MACE-MPA-0 (machine-learned potential) predicts that tetragonal TlInTe$_2$ has an enthalpy of formation of -0.40 eV per atom.
PET-MAD-S 1.6 (machine-learned potential) predicts that Mo₃ReS₅TeSe₂ [Pm] (remark: doubtful: it includes the strain energy of another functional's geometry) has an enthalpy of formation of -0.67 eV per atom.
DFT (PBE) predicts that a sheet of SnO has a unit-cell parameter a of 3.834 Å and an out-of-plane distance between the outermost atoms of 2.354 Å.
PET-OMAD-S (machine-learned potential) predicts that ZrLi [P4/nmm] has an enthalpy of formation of 0.10 eV per atom.
DFT (PBE) gives a 2D sheet of Sb$_2$S$_3$ [Pnma] (2 ML) an E$_{vac}$ − E$_{VBM}$ of 5.51 eV.
RPBE gives YVO$_4$(110) [I4$_1$/amd] (thickness t = 7.5 Å) an electron affinity of 4.57 eV.
non-SCC DFTB (tight binding) predicts that SiC(10-10) [P6$_3$/mmc] (thickness t = 12.5 Å) has an E$_{surf}$ of 1.43 J m-2. As measured, SiC (hexagonal, P63mc) has a mean surface energy of 3 J/m².
DFT (PBEsol) gives a neutral scandium monovacancy (site 3 of 4) in Sc$_7$Cl$_{10}$ [C2/m] (simulation box of 51 atoms) an average DOS within approximately ±0.4 eV of the Fermi level of 0.582 states/eV per atom.